First-principles data

Task: estimate the r²SCAN+SOC result for Y$_2$ZrRh$_3$ (P-3m1, No. 164).
Answer: density of states within about 0.2 eV of the Fermi energy 0.603 states/eV per atom